| Crystal | System | Functional | Remark | Result |
|---|---|---|---|---|
| reaction Rh(EtCp)(chd)* + O* → Rh(chd)* + cyclo[C(CH2CH3)(O)CHCHCHCH]* on Rh(211) precovered with 7.9 O per nm² | 1.78 nm² cell, chd: 1,3-cyclohexadiene | rev-vdW-DF2 | this method missed its lab check on clean surfaces' barriers; the layer rearranges into a higher form than its reference, and a lower one may exist; an adsorbate's ring lies on the surface, and has nearly left its metal; the surface itself rearranges; DFT didn't follow the whole path | Ea relative to separately adsorbed reactants 1.56 eV |
| monoclinic HfO2 | defect pair of Ba on the Hf site and W on the Hf site (BaHf–WHf), charge +1, spin 1/2, about C1 symmetry, nucleus: W with 7 O at 1.79 to 2.25 Å, part of the defect, 4.68 Å from the atom with the most spin | HSE06 | transition-metal guests' couplings missed their lab check; a lower, rearranged state exists; the PAW potential made test molecules' isotropic parts too large; the isotropic part lacks core polarization; in a test radical the isotropic part was over 25% off the all-electron value | ¹⁸³W isotropic hyperfine coupling constant -0.20 MHz |